DFT-HSE06 predicts that a cobalt dopant on a silicon site in 3C-carborundum [F4̄3m, #216] (3C structure, Q = -2, electron spin 3/2, defect symmetry roughly Td (-43m)) has a total net spin on carbon atoms of 0.34 electrons, a total net spin on cobalt atoms of 2.46 electrons and a total net spin on silicon atoms of 0.20 electrons.